PET-MAD-S 1.6 (machine-learned potential) predicts that MgSc2Se2Te2 (C2) (on the lattice of MgAl2Se2Te2) has a bulk modulus of 39 GPa.

MACE-MPA-0 (machine-learned potential) predicts that Mg4Sc5Ni (P4/mmm) has a mean atomic volume of 22.2 Å³/atom.